Calculated properties

NiAs-type CoS (P63/mmc) was studied in DFT (r2SCAN), where its largest sphere-integrated spin magnetic moment equals 1.32 Bohr magnetons. BaMo₂(P₂O₇)₂ (C2/c, no. 15) was studied in r2SCAN+U, where its c-axis hole effective mass equals 2.9 m₀ and its b-axis hole mass mh,b equals 30 m₀. Sc₄Mo₂Ge₃C₃ (C2/c, no. 15) was studied in DFT (r2SCAN), where its Sc 3d PDOS per atom integrated over occupied states equals 1.8, its barycentre of the filled part of the Sc 3d band referenced to the Fermi energy equals -2.71 eV, its Mo 4d PDOS per atom integrated over occupied states equals 5.1, its barycentre of the filled part of the Mo 4d band referenced to the Fermi energy equals -3.24 eV, its Ge 4s PDOS per atom integrated over occupied states equals 1.5 and its barycentre of the filled part of the Ge 4s band referenced to the Fermi energy equals -8.73 eV. Within DFT (r2SCAN), Ru₂CuZn₉ (P4/mmm, no. 123) is found to have a V/N of 13 Å3/atom. Tl₄La₃PuS₈ (R3̄m, no. 166) was studied in r2SCAN+rVV10, where its Pu 6d PDOS per atom integrated over occupied states equals 2.0, its Pu 5f PDOS per atom integrated over occupied states equals 5.3, its band center ε_5f − E_VBM of occupied Pu states equals -0.59 eV, its S 3p PDOS per atom integrated over occupied states equals 4.6 and its band center ε_3p − E_VBM of occupied S states equals -2.58 eV. Zr₃Fe₂Ge₄ (C2/m, no. 12) was studied in DFT (r2SCAN), where its NN Fe–Ge separation equals 2.33 angstrom, its NN Zr–Fe separation equals 2.80 angstrom and its NN Zr–Ge separation equals 2.81 angstrom. RbPb2PuCl8 (P-1) was studied in r2SCAN+U, where its NN Pu–Cl separation equals 2.72 angstrom, its NN Pb–Cl separation equals 2.75 angstrom and its NN Rb–Cl separation equals 3.18 angstrom. Within DFT (r2SCAN), CuScSnS₃ (Pnma, no. 62) is found to have a Cu 3d PDOS per atom integrated over occupied states of 9.7, a band center ε_3d − E_VBM of occupied Cu states of -2.41 eV, a Sc 3d PDOS per atom integrated over occupied states of 1.7, a Sn 5s PDOS per atom integrated over occupied states of 1.9, a band center ε_5s − E_VBM of occupied Sn states of -5.88 eV and a Sn 5p PDOS per atom integrated over occupied states of 1.5.